short-circuited TiN(111)/Al0.67Sc0.33N(0001)/TiN(111) capacitor with a wurtzite film and Ti-terminated electrodes, 8 cation planes thick, ordered alloy with zigzag chains of the rarer cation, rock-salt TiN strained to fit the film, abrupt single-domain model, with Sc in place of all the outermost cations at its top interface, polarized away from the top interface by r2SCAN+rVV10 (remark: not checked against measurements; the electrode is strained by up to 5.6%; carriers spilled into the film in r2SCAN+rVV10, so barriers and fields reflect a pinned band edge, not the interface) → Φ_n(top interface) − Φ_n(stoichiometric top interface) -1.38 eV